Simulation summary

Task: estimate the PW91 result for a 2D sheet of HfSnS₄.
Answer: calculated smallest direct gap 1.014 eV

Q: What does DFT-PBEsol give for Sc₂AlY₃N₆ (space group #10) (remark: doubtful: the gap is so narrow that the bands may be crossed or inverted)?
A: The calculated smallest direct gap is 0.107 eV.

Q: What does MACE-MPA-0 (machine-learned potential) give for Zn2InAl3O8 (space group Cm)?
A: The energy of formation is -2.40 eV per atom.

Q: What does PBE+D3(BJ) give for Mo₂SbTe₃ (space group #156)?
A: The calculated band gap is 0.00 eV.

Task: estimate the DFT-PBEsol result for HfZr₂GeO₈ (space group #10).
Answer: volume 10.5 Å³ per atom

Q: What does rVV10 give for SnHgSeTe (space group #6) (+1.6% equibiaxial strain in (100))?
A: The volume is 29.9 Å³ per atom.

Task: estimate the DFT (LDA) result for GaAlB₂Sb₄ (space group #25) (remark: doubtful).
Answer: density of states within about 0.2 eV of the Fermi level 0.386 states/eV per atom

Task: estimate the DFT-PBEsol result for NbSi (space group Cmmm) (remark: without LO-TO splitting).
Answer: top optical phonon 408 cm⁻¹